Calculated properties

According to r²SCAN with HSE06 band edges, a Ba-for-K substitution in KLi4NbO5 (P-1, #2) (remark: further charges may be stable) has a charge-state transition level (+1/0) under the CBM of 0.74 eV.

According to r²SCAN with HSE06 band edges, interstitial N in Hf3N4 (C2/m) (remark: further charges may be stable) has a charge-state transition level (0/-1) under the CBM of 0.10 eV.

According to r²SCAN with HSE06 band edges, Ga on Sr's site in Sr5Ga6O14 (P21/c) (site 4e at 0.16 0.09 0.47) has a charge-state transition level (+1/0) under the CBM of 1.58 eV.

At the r²SCAN with HSE06 band edges level, Ti on Pb's site in pre-perovskite PbTiO3 (I4/m) (remark: further charges may be stable) shows a charge-state transition level (+2/+1) under the CBM of 0.58 eV.